formula; symmetry; case; theory; remark; ¹⁴N quadrupole coupling constant e²qQ/h [MHz]; spin density integrated over the atom's Voronoi cell [electrons]
2H-AlN; -; nearest-neighbor Be(Al)–Sc(Al) pair, charge +1, spin 1, about C1 symmetry, nucleus: N with 3 Al at 1.89 Å, with the most spin; r2SCAN on HSE06 geometries; -; 5.47; 0.727
beta-Si3N4; P63/m; Sc(Si) defect, charge 0, spin 1/2, about Cs symmetry, nucleus: N with 3 Si at 1.75 to 1.77 Å, 2.83 Å from the atom with the most spin, mean of 2 alike; r2SCAN on HSE06 geometries; -; -1.23; 0.112
h-BN; P63/mmc; nearest-neighbor Be(B)–C(N) pair, at the measured lattice, charge +1, spin 1/2, about Cs symmetry, nucleus: N with 2 B at 1.46 Å and 1 Be at 1.67 Å, with the most spin, mean of 2 alike; r2SCAN on HSE06 geometries; -; 2.64; 0.420
hexagonal GaN; -; nearest-neighbor Mn(Ga)–H(i) pair, charge 0, spin 5/2, about C3v symmetry, nucleus: N with 4 Ga at 1.99 to 2.00 Å and 1 Mn at 2.46 Å, 2.46 Å from the atom with the most spin; r2SCAN on HSE06 geometries; -; 0.37; 0.073
orthorhombic Si2N2O; Cmc21; nearest-neighbor F(O)–O(N) pair, charge +1, spin 1/2, about C1 symmetry, nucleus: N with 3 Si at 1.70 to 1.74 Å, 3.16 Å from the atom with the most spin; r2SCAN on HSE06 geometries; this charge is never the stable one; -2.31; 0.011